Computed values

Crystal & System & Method & Remark & log10 of the reaction probability per surface collision at 250 °C \\
\hline
clean TiN(100) surface & reaction Ru(chd)(CO)3 → Ru(chd)(CO)2* + CO* (Ru(chd)(CO)3 = tricarbonyl(1,3-cyclohexadiene)ruthenium) at a full inhibitor layer of acetic acid (bound by AcOH → C2H3O2* + ½ H2; 5.6 per nm²), cell footprint 1.78 nm², gas pressure set to 10 Pa & transition-state theory on optB88-vdW//r²SCAN+rVV10 & not checked against measurements; from a constrained structure, not a true saddle; with estimated vibrations & -36.8 \\